Simulation summary

| Formula | Symmetry | Method | Remark | Energy relative to the composition-weighted average of ZrMoO5 and ZrWO5 in their Pm forms [meV/atom] |
|---|---|---|---|---|
| ordered ZrMo0.5W0.5O5 | #8 | MACE-MPA-0 (machine-learned potential) | doubtful: the cell and its end members may not have kept one structure | 0.456 |